Computed values

Formula & Case & Method & Remark & Result \\
\hline
bare α-Al2O3(0001) & ordered monolayer of the thiol C11H25NS (R-SH → RS* + H*, R = 11-aminoundecyl, H* on a surface anion), 5.11 molecules per nm², 1 per cell & r2SCAN+rVV10 on rev-vdW-DF2 geometries & this kind of calculation missed its lab check; such changes were mostly too negative & surface-dipole contribution to the work function change on coating (vacuum-level step, no band bending) 0.26 eV \\
clean monoclinic HfO2(-111) & ordered monolayer of the thiol C6H5F9S (R-SH → RS* + H*, R = 1H,1H,2H,2H-perfluorohexyl, H* on a surface anion), molecules packed at 2.29 per nm², 1 to a cell & BEEF-vdW on rev-vdW-DF2 geometries & this kind of calculation missed its lab check; such changes were mostly too negative & surface-dipole contribution to the work function change on coating (vacuum-level step, no band bending) -0.46 eV \\
clean tungsten (110) surface & ordered monolayer of the carboxylic acid C13H26O2 (R-COOH → RCOO* + ½ H2, R = dodecyl), molecules packed at 4.72 per nm², 1 to a cell & rev-vdW-DF2 & this kind of calculation missed its lab check; such changes were mostly too negative & WF shift vs. uncoated substrate -2.21 eV \\
clean copper (111) surface & ordered monolayer of the thiol C11H25NS (R-SH → RS* + ½ H2, R = 11-aminoundecyl), molecules packed at 3.64 per nm², 1 to a cell & r2SCAN+rVV10 on rev-vdW-DF2 geometries & this kind of calculation missed its lab check; without the metal adatoms that real thiolates bind; such changes were mostly too negative & WF shift vs. uncoated substrate -0.39 eV \\